r2SCAN+rVV10 run on P42/mnm MgF2(110) on P63/mmc BN(0001) finished: work of interfacial separation = 0.26 J m⁻², shortest interfacial contact distance = 2.69 Å, interface dipole potential step ΔV = -0.09 eV
r2SCAN+rVV10 run on Ag(111) on ZrSi(210) (FeB structure) finished: work of separation (WoS) = 2.11 J m⁻², min(W_sep, 2γ_metal) = 2.11 J m⁻², θ_c = 45 deg, interfacial spacing d = 2.04 Å
r2SCAN+rVV10 run on V-terminated VB2(0001)/RuAl(110) interface finished: work of separation (WoS) = 5.29 J m⁻², min(W_sep, 2γ_metal) = 5.29 J m⁻², θ_c = 17 deg, interfacial spacing d = 2.16 Å
r2SCAN+rVV10 run on Zr3GeO8(001) [I-42m]/Cs2SnCl6(100) [Fm-3m] stack finished: work of interfacial separation = 0.25 J m⁻², shortest interfacial contact distance = 3.06 Å, interface dipole potential step ΔV = 1.48 eV
r2SCAN+rVV10 run on BaPd(010) [Cmcm]/Si(110) [Fd-3m] stack (remark: this method failed a lab check: work of separation) finished: work of interfacial separation = 1.76 J m⁻²
r2SCAN+rVV10 run on Li(110) [Im-3m]/Ag(111) [Fm-3m] stack finished: work of interfacial separation = 1.67 J m⁻², shortest interfacial contact distance = 2.52 Å, contact potential V_c = -1.31 eV
r2SCAN+rVV10 run on BiOI(001) [P4/nmm]/GaP(110) [F-43m] stack finished: work of interfacial separation = 0.19 J m⁻², shortest interfacial contact distance = 3.63 Å, interface dipole potential step ΔV = -0.06 eV
r2SCAN+rVV10 run on P-6m2 TaN(10-10) on I-42d AgGaS2(101) (remark: this method failed a lab check: work of separation) finished: work of interfacial separation = 0.74 J m⁻²
r2SCAN+rVV10 run on TaB2(10-11) [P6/mmm]/CdSe(0001)A [P63mc] stack (remark: this method failed a lab check: work of separation) finished: work of interfacial separation = 0.77 J m⁻²
r2SCAN+rVV10 run on P-3m1 SrMg2As2(0001) on F-43m ZnS(110) finished: work of interfacial separation = 0.79 J m⁻², shortest interfacial contact distance = 2.41 Å, interface dipole potential step ΔV = -1.53 eV
r2SCAN+rVV10 run on BeAl2O4(101)/Rh(111) interface (remark: this method failed a lab check: a work of adhesion's change between two substrates) finished: work of separation (WoS) = 1.39 J m⁻², min(W_sep, 2γ_metal) = 1.39 J m⁻², θ_c = 119 deg
r2SCAN+rVV10 run on ZnTe(110) [F-43m]/PbTe(100) [Fm-3m] stack finished: work of interfacial separation = 0.25 J m⁻², shortest interfacial contact distance = 2.73 Å, interface dipole potential step ΔV = 0.40 eV
r2SCAN+rVV10 run on NbPd3(001) [I4/mmm]/KH(100) [Fm-3m] stack (remark: this method failed a lab check: work of separation) finished: work of interfacial separation = 1.43 J m⁻²
r2SCAN+rVV10 run on IrO2(110) [P42/mnm]/Ta(100) [Im-3m] stack finished: work of interfacial separation = 6.09 J m⁻², shortest interfacial contact distance = 2.07 Å, contact potential V_c = 2.21 eV
r2SCAN+rVV10 run on ZrH2(101) [I4/mmm]/FeS2(100) [Pa-3] stack (remark: this method failed a lab check: work of separation) finished: work of interfacial separation = 1.60 J m⁻²
r2SCAN+rVV10 run on F-43m BAs(110) on R-3c Al2O3(01-12) finished: work of interfacial separation = 1.12 J m⁻², shortest interfacial contact distance = 1.50 Å, interface dipole potential step ΔV = 1.91 eV